r2SCAN meta-GGA predicts that the (110) surface of B2 ScIr in Pm-3m has an E_surf of 2.09 J/m2. HSE06 hybrid DFT predicts that tetragonal Ag5Te3 in I4/mcm, #140 has a calculated band gap of 0.00 eV. r2SCAN's bands fitted to HSE06's (with spin-orbit coupling) gives rhombohedral ordered MgSe0.75S0.25 in R3m, #160 a HSE06 band gap of the underlying bands, including spin–orbit coupling of 3.50 eV. r2SCAN meta-GGA gives trigonal Zr2CoCuSn2 in P3m1, #156 a volumetric mass density of 8.04 g/cc, a formation energy with respect to competing phases of -17 meV/atom, an atomization energy per atom of 4.89 eV atom⁻¹ and a DOS at EF of 0.08 per eV per atom. r2SCAN meta-GGA predicts that B2 ruthenium monoaluminide has a clean-limit λL (r2SCAN, SOC-corrected where applicable) of 29 nm, a ξ_clean (r²SCAN, incl. spin-orbit coupling correction, if any) of 2599 nm, a λ × mean-squared phonon energy from r2SCAN (SOC correction included, if any) of 196 meV² and a r2SCAN logarithmically averaged phonon energy ħω_log, with the spin-orbit coupling correction if any of 19.6 meV. r2SCAN+U predicts that monoclinic BaW2O6 in C2/m, #12 has a MFP above which phonons contribute half of κL at 300 K from the Boltzmann transport equation with r²SCAN+U of 12.7 nm and a r2SCAN+U BTE 4ph share of heat-carrying phonon scattering at T = 300 K of 7.7 %. r2SCAN+U predicts that cubic ZnMnFe4O8 in F-43m, #216 has a ΔHf of -1.77 eV atom⁻¹. r2SCAN meta-GGA gives trigonal HfTaFe4 in P-3m1, #164 a ΔHf of -0.16 eV atom⁻¹.